DFT results

Pb4Cu4TeSSe4 [P-1]; B3LYP (remark: doubtful); theoretical band gap 0.89 eV
Na2H2Te [C2/c]; AM05; theoretical band gap 2.84 eV
V4Mo3Ru2 [P-3m1], P = 4 GPa; DFT-LDA; theoretical band gap 0.00 eV
Lu6O3N2 [C2/m]; HSE12; theoretical band gap 0.00 eV